First-principles data

Task: estimate the r²SCAN result for TmVO3 (Pnma).
Answer: fastest magnon speed 13 km/s